Calculated properties

formula, symmetry, case, method, calculated band gap [eV], experiment
gallium nitride, -, +3% biaxial strain in the (0001) plane, GW (G0W0@PBE), 2.62, "unstrained GaN (wurtzite, P63mc): band gap = 3.5 eV (300 K)"
ordered W0.25Mo0.75N, "P-3m1, No. 164", -1% biaxial strain in the (0001) plane, GGA-PBE, 0.00, -